First-principles data

Sn4PTe2Se in P2/m, no. 10; r²SCAN+rVV10; energy of formation -0.21 eV per atom
NiFeGaO4 in Imma, no. 74; r²SCAN+U; energy of formation -1.76 eV per atom
A-site-ordered perovskite LaCu3Mn4O12; r²SCAN+U; energy of formation -1.85 eV per atom
BaAg3Sn in Imma, no. 74; r2SCAN meta-GGA; energy of formation -0.25 eV per atom
Cs4AgI2Cl in P2/m, no. 10; r²SCAN+rVV10; energy of formation -1.38 eV per atom
Ti4Cr2C3As3 in C2/c; r2SCAN meta-GGA; energy of formation -0.71 eV per atom
YAl4Sn in F-43m, no. 216; r2SCAN meta-GGA; energy of formation -0.21 eV per atom
In2GaAlS6 in C2/c, no. 15; r2SCAN meta-GGA; energy of formation -0.85 eV per atom
Sr6Au5P in Immm; r2SCAN meta-GGA; energy of formation -0.85 eV per atom
Pd2Ag9Au in P-1; r2SCAN meta-GGA; energy of formation -0.06 eV per atom
C13H14BrNO in P2_1, no. 4; r²SCAN+rVV10; energy of formation -0.10 eV per atom
Ni5Ir3 in P4/mmm; r2SCAN meta-GGA; energy of formation 0.06 eV per atom
C13H17NO3 in P-1, no. 2; r²SCAN+rVV10; energy of formation -0.29 eV per atom
Ba2ZnIn3 in Cm, no. 8; r2SCAN meta-GGA; energy of formation -0.55 eV per atom
CaPd2SiAs in I4mm, no. 107; r2SCAN meta-GGA; energy of formation -0.85 eV per atom
BaZnOTe in Cmcm, no. 63; r²SCAN+rVV10; energy of formation -1.82 eV per atom
Ca2IrSn2 in C2/m, no. 12; r2SCAN meta-GGA; energy of formation -0.69 eV per atom
Ag2NiGaF8 in P2/m, no. 10; r²SCAN+U; energy of formation -2.04 eV per atom
Ag4ClF3 in Pmmn, no. 59; r2SCAN meta-GGA; energy of formation -1.01 eV per atom
SrZn in Pm-3m, no. 221; r2SCAN meta-GGA; energy of formation -0.16 eV per atom
Ni3IrPt4 in I4/mmm, no. 139; r2SCAN meta-GGA; energy of formation -0.06 eV per atom
LiAgPbBr4 in Imma, no. 74; r²SCAN+rVV10; energy of formation -1.03 eV per atom
Mg6PdPt in R-3m, no. 166; r2SCAN meta-GGA; energy of formation -0.45 eV per atom
Sc2Sn3Bi in I41/amd; r2SCAN meta-GGA; energy of formation -0.44 eV per atom